First-principles data

Mn1 Nb1 O6 Ta1 (space group P2_12_12, orthorhombic)
functional: r2SCAN+U shifted to the HSE06 gap
refractive index at 589 nm (along a): 2.28
refractive index at 589 nm (along b): 2.30
refractive index at 589 nm (along c): 2.22

Au1 Ca2 Pt4 Si3 (space group P-4m2, tetragonal)
functional: r²SCAN
volume: 18.2 Å³/atom

Pd2 Si2 Sr1 (space group P4/nmm, tetragonal)
functional: r²SCAN
interband ε2 (0.5 eV): 45
interband ε2 (0.75 eV): 56
interband ε2 (1 eV): 37
interband ε2 (1.25 eV): 26
interband ε2 (1.5 eV): 20
interband ε2 (2 eV): 9.2

Br1 Cs2 I5 Pa1 (space group I4mm, tetragonal)
functional: r2SCAN+rVV10
calculated least direct gap: 1.17 eV
calculated band gap with spin-orbit coupling: 0.97 eV